We ran r²SCAN on W5Ge3(110) (I4/mcm) and found that its work function is 4.70 eV.

We ran r²SCAN on LiTi2Ir3 (P-3m1) and found that its shear modulus is 114 GPa and its Young's modulus is 292 GPa.

When bismite (bismuth trioxide) is calculated with DD-RSH-CAM with spin-orbit coupling, the calculated excess of the least direct gap over the band gap by DD-RSH-CAM is 0.18 eV.

When ThGaGe (I4_1md) (NM calculation) is calculated with r²SCAN, the bulk modulus is 87 GPa.

We ran r2SCAN+rVV10 on MgRuGe(101) (Pnma) and found that its work function is 3.91 eV.

We ran HSE06 on Na2Al2O(BO3)2 (P-31c) and found that its calculated band gap is 6.10 eV.

We ran r²SCAN on Zn2TeSe(001) (I-42d) and found that its surface energy is 0.49 J/m2.

We ran r2SCAN+rVV10 on AgBiOS (P4/nmm) and found that its shear modulus is 38 GPa and its Young's modulus is 101 GPa.

When Hg15Cd16MoO16Se16 (P1) is calculated with r²SCAN, the shear modulus is 13 GPa and the Young's modulus is 36 GPa.

We ran r²SCAN on mullite-type BiMn2O5(100) and found that its ionization potential is 5.57 eV.

We ran the study of doping limits (r2SCAN+rVV10, against HSE06's band edges) on MgHg4S5 (I-4m2) and found that its n-type doping limit below the conduction-band bottom is -0.61 eV, its p-type doping limit above the valence-band top is 0.14 eV and its lower doping limit is -0.61 eV.

We ran r2SCAN+rVV10 on Rb3Pt4Tl4 (I-43m) and found that its bulk modulus is 62 GPa.

When the (100) surface of CdZn4Se5 (I-4m2) is calculated with r²SCAN, the surface energy is 0.40 J/m2.

We ran r²SCAN on PbGeS2 (P2_1/c) and found that its formation energy is -0.47 eV/atom.

When magnesium chromate (MgCrO4) (Cmcm) is calculated with r²SCAN, the density is 3.22 g/cm³, the energy above competing phases is -82 meV/atom and the cohesive energy is 5.04 eV/atom.

We ran r²SCAN on Co8Pt (I4/mmm) and found that its volume is 11.4 Å³/atom.